DFT results

## gaseous HfCl4(AsH3)⁺, doublet, cation of: (arsine)tetrachlorohafnium
ωB97X-D3(BJ) results
highest Hirshfeld spin population on one Cl atom: 0.10
Hirshfeld spin population on the arsine ligand: 0.68

## amorphous SiN:H containing 20 at.% hydrogen (modeled as Si$_{44}$N$_{62}$H$_{26}$), reaction Si-N + H2O → Si-OH + H-N of one molecule with one Si-N bond, averaged over 3 representative bonds
r²SCAN on r²SCAN+rVV10 geometries results
remark: barely checked against measurements; the glass is a bond-switching model; probably about 0.2 eV too low, to judge by coupled cluster on molecules; many such bonds gave no path; at some sites the attacked bond doesn't fully break; at some sites it includes a lasting rearrangement of the glass
transition-state energy (relative to the free gas and the empty glass): 2.11 eV

## non-crystalline In–Ga–Zn oxide with [In]:[Ga]:[Zn] = 10:1:1, O atom (neighbours In at 2.07 Å (which has 5 O), In at 2.10 Å (6 O), In at 2.10 Å (6 O)), quenched, defect-free, sample ID 2, 1 eV broadening applied, energy calibrant: measured ZnO peak
r²SCAN with half a core hole results
remark: such values missed their lab check; a learned potential made the glass
onset of the O K-edge absorption (where the cross-section reaches 0.25 Mb): 531.31 eV
centroid of the O K-edge absorption (over 528 to 548 eV): 538.17 eV
peak energy of the O K-edge absorption (1st of 2 peaks): 533.6 eV
peak energy of the O K-edge absorption (2nd of 2 peaks): 539.0 eV

## baddeleyite-type HfO$_2$, interstitial H neighboring N incorporated on the O sublattice, on O bonded to 4 Hf at 2.20 Å on average, magnetization 1 μB per cell at charge -1 and 0 μB per cell at charge -2, not the lowest-energy form at charge -1
DD-r²SCAN results
remark: one charge is never the lowest (negative U); the pair isn't bound at some charges; such values missed their lab check
emission width at 0 K (electron capture at charge -1): 0.61 eV

## gaseous Te(SMe)2, name: bis(methanethiolato)tellurium
PBE0-D3(BJ)//ωB97X-D3(BJ) results
remark: not checked against measurements
vertical ionization energy: 8.11 eV
adiabatic ionization energy: 7.76 eV
adiabatic electron affinity: 1.10 eV
anion vertical detachment energy: 2.24 eV

## (Sc + Ta)-doped rutile TiO$_2$ (8-f.u. cell, Ti sites substituted with 1 Sc and 1 Ta), most stable configuration found, cell and ions fully relaxed, Cm symmetry, ideal rutile axes (a ≤ b)
r²SCAN+rVV10 results
remark: this method missed its lab check; functionals give different space groups; the cell is polar, so this may be a frozen ferroelectric's response; undoped rutile TiO2 comes out much too soft
soft-mode frequency along a: 24 cm-1
soft-mode frequency along b: 24 cm-1
soft-mode frequency along c: 100 cm-1
soft-mode share of the ionic permittivity along a: 0.71
soft-mode share of the ionic permittivity along b: 0.71
soft-mode share of the ionic permittivity along c: 0.34

## gaseous GeH(NMe2)2⁺, singlet, cation of: bis(dimethylamido)hydridogermanium
ωB97X-D3(BJ) results
zero-point energy: 4.770 eV

## 3C-SiC (F-43m), vacancy of C next to interstitial H, 3C polytype, charge 0, spin 1/2, about C2v symmetry, nucleus: Si with 1 H at 1.63 Å and 3 C at 1.87 to 1.89 Å, with the most spin, mean of 2 alike
r²SCAN on HSE06 geometries results
remark: the isotropic part lacks core polarization
isotropic ²⁹Si hyperfine coupling a: -288 MHz
axial ²⁹Si hyperfine coupling b (A∥ = a + 2b): -35.1 MHz

## diamond-cubic Ge (Fd$\bar{3}$m), substitutional Au, net magnetization 0 μB (q = -1), 1 μB (q = -2)
DD-r²SCAN results
remark: the spin is unsure; such values missed their lab check
emission width at 0 K (hole capture at charge -2): 0.06 eV

## [MoF$_3$(H$_2$O)$_3$] (solvent: water), octahedral, S = 3/2
ωB97M-V/SMD//B3LYP-D4 with no outer waters results
lowest Wiberg bond order from Mo to F: 0.51
highest Wiberg bond order from Mo to F: 0.52
Wiberg bond order from Mo to water: 0.28

## hydrogen-covered silicon (001)-2×1 surface containing nonrebonded SB steps, reaction Si2H6(g) + H* → Si2H5* + H2(g) (exchange with a surface group; the molecule's Si atom gives one of its own H atoms to the leaving group, and takes the surface's) at a surface Si atom at a step's edge, 4.73 nm² slab cell
transition-state theory on r²SCAN+rVV10 results
remark: not checked against measurements
log10 of the rate constant of crossing the barrier in s⁻¹ (from the adsorbed state, 800 °C): 4.1

## amorphous phase of InGaZnO$_4$ (3 K/ps quench), O atom (bonded to 1 In, 1 Ga and 2 Zn; 3.92 Å from the defect) at interstitial H (charge +1; as a hydroxyl; nearest metals Ga at 2.5 Å, Zn at 2.7 Å, Zn at 2.7 Å, In at 2.8 Å and Zn at 2.8 Å)
r²SCAN results
remark: not checked against measurements; a learned potential made the glass; without the cell's charged background, about 0.2 eV higher per unit of positive charge; with the core hole its sign may differ
initial-state O 1s binding-energy shift (relative to its element's mean in the defect-free film): -0.03 eV
initial-state O 1s binding-energy shift (relative to the same atom without the defect): 0.10 eV

## Sc(Me-amd)3 adsorbed on Al/Sc-terminated Al3Sc(111), Me-amd: N,N'-dimethylacetamidinate
rev-vdW-DF2 results
remark: this method missed its lab check on binding energies
harmonic free energy of adsorption at 10 Pa (200 °C): -0.71 eV
harmonic free energy of adsorption at 10 Pa (300 °C): -0.32 eV
harmonic free energy of adsorption at 10 Pa (400 °C): 0.06 eV

## amorphous Al$_2$O$_3$ film surface with an areal OH density of 7.2/nm², reaction O-H* + MoCl5 → O-MoCl4* + HCl at a full inhibitor layer of iodoethane (bound by EtI + H* → C2H5* + HI; 4.5 per nm²), 10 Pa gas pressure, 1.11 nm² cell
transition-state theory on optB88-vdW//r²SCAN+rVV10 results
remark: not checked against measurements; from a constrained structure, not a true saddle; one patch of a glass that a learned potential made; the slab has a lower form; with estimated vibrations
log10 of the net rate per site in s⁻¹, ignoring competing reactions (250 °C): -4.8
log10 of the net rate per site in s⁻¹, ignoring competing reactions (400 °C): -4.2
log10 of the net rate per site in s⁻¹, ignoring competing reactions (550 °C): -3.9

## Al substituted at the Zr position in non-crystalline Ru$_{50}$Zr$_{50}$, mean across local environments, one per site
r²SCAN results
remark: a learned potential made the glass
Bader charge of Al: 1.24 e
Bader volume of Al: 10.2 Å³
magnetic moment of Al: 0.0 μB
distance from Al to its nearest atom: 2.60 Å

## SiH$_4$(ads) on Cl-precovered Mo(110) with an Cl areal density of 5.3 × 10^14 cm⁻², simulation cell of 1.12 nm² in the surface plane
optB88-vdW//rev-vdW-DF2 results
remark: the same calculation in rev-vdW-DF2 missed its lab check on clean surfaces; the layer rearranges into a higher form than its reference, and a lower one may exist; it may split as it lands
adsorption energy (negative if bound): -1.43 eV

## In-doped layered hexagonal AlN (33.3% of cation sites, layers held flat), in-plane lattice fixed to that of wurtzite (0001) at +1% biaxial strain, one Al$_{32}$In$_{16}$N$_{48}$ special quasirandom structure
r²SCAN results
remark: not checked against measurements
lattice constant a: 3.280 Å
lattice constant c: 4.865 Å

## titanium nitride (TiN) (Fm$\bar{3}$m), step edge parallel to [011] between (100) terraces, single-height step on vicinal (9 $\bar{1}$ 1) with 13.4 Å wide terraces, no reconstruction, PBEsol lowest-energy edge at midpoint chemical potentials, minimum coordination number 3 at N, 0.5 extra N atoms per repeat unit with respect to the bulk and terraces
r²SCAN+rVV10 on rescaled PBEsol geometries results
remark: this method missed its lab check
step formation energy per period (chemical potentials midway between the pure elements' limits): 819 meV
step formation energy per length (chemical potentials midway between the pure elements' limits): 273.4 meV/Å
step formation energy per period (Ti-rich, at pure Ti's chemical potential): 1841 meV
step formation energy per period (N-rich, at pure N's chemical potential): -204 meV

## HfO$_2$/SiO$_2$:N/Si(001), O atom (bonded to 2 Si at 1.66 to 1.68 Å and 1 Hf at 2.71 Å; 2.3 Å into the amorphous SiO2 from the SiO2/HfO2 interface nearest the channel's upper face) in a stack
HSE06 ΔSCF results
remark: atoms' shifts narrowly missed their lab check; one small model of the interface
core-level O 1s binding-energy shift (relative to the mean line inside the amorphous SiO2 on the channel's upper face): 0.19 eV

## gas-phase reaction Ag(NMe2) → AgH + MeN=CH2
PBE0-D3(BJ) results
magnitude of the transition state's imaginary frequency: 957 cm-1
C-H distance in the transition state (breaking bond): 1.456 Å
Ag-N distance in the transition state (breaking bond): 2.369 Å
Ag-H distance in the transition state (forming bond): 1.853 Å

## amorphous Si$_3$N$_4$ bearing 4.3 NH$_2$ groups and 4.3 NH groups per square nanometer, C atom (in CO2; bonded to 2 O, and to N of the surface) of reacted CO2 (turned into CH2NO2 (with NH2 from the slab, on Si)), surface concentration Γ = 0.86 nm⁻²
HSE06 ΔSCF on r²SCAN+rVV10 geometries results
remark: its lab check passed, but had no case like this; one small patch, and a learned potential made the glass; the surface is metastable, as it has a lower form; other products may be lower; less sure, as electrons probably drifted into a level that the hole pulls down
core-level C 1s binding energy (from the vacuum level of the adsorbate-free surface, calibrated to one measured line): 294.41 eV

## clean (0001) surface of ruthenium, surface Ru atom (bonded to H and 9 Ru, and to Si of the adsorbate; 0.1 Å above the adsorbate-free surface's top heavy atom; one of 2 alike) beside reacted SiH3 (split into SiH (on Ru) and 2 × H (on Ru)), surface concentration Γ = 0.99 nm⁻²
r²SCAN ΔSCF on r²SCAN+rVV10 geometries results
remark: its lab check passed, but had no case like this; other products may be lower
core-level Ru 3d5/2 binding energy (from the Fermi level, calibrated to one measured line): 279.63 eV
core-level Ru 3d5/2 binding-energy shift (relative to the substrate's own line): -0.36 eV
initial-state part of the Ru 3d5/2 shift (relative to the substrate's own line): -0.36 eV
final-state (screening) part of the Ru 3d5/2 shift (relative to the substrate's own line): 0.00 eV

## Pca2_1 ZrO$_2$ (001) slab in vacuum (6 cation layers), polarization axis c, 1×2 in-plane supercell with 2 OH⁻ bound to the positively poled face and 2 H⁺ to the negatively poled face, 1 Si replacing Zr per 53 Å² in the latter's outermost cation layer
one-shot HSE06 on r²SCAN+rVV10 orbitals and geometries results
remark: the same calculation in r2SCAN+rVV10 missed its lab check
segregation energy from the film's middle (negative if favorable): -2.054 eV per Si

## amorphous In-Zn oxide (In:Zn = 5:1), In atom (bonded to 6 O; to 5 O without the defect; 2.59 Å from the defect) at interstitial H (charge -1; as a hydroxyl; nearest metals In at 2.5 Å, In at 2.6 Å, In at 2.6 Å, In at 2.7 Å and In at 3.0 Å)
r²SCAN results
remark: not checked against measurements; a learned potential made the glass; it may ionize in a larger cell; metals trap two of the electrons, and in HSE06 such forms are almost never as stable as charge +1; includes a lasting rearrangement of the glass; without the cell's charged background, about 0.2 eV higher per unit of positive charge; with the core hole its sign may differ
initial-state In 1s binding-energy shift (relative to its element's mean in the defect-free film): 0.14 eV
initial-state In 1s binding-energy shift (relative to the same atom without the defect): -0.07 eV